Calculated properties

* luzonite Ga3AlAs4 [P-43m], interstitial Cr, an ordered alloy: DFT-r2SCAN shortest Cr–As bond length, q = +1 2.53 Å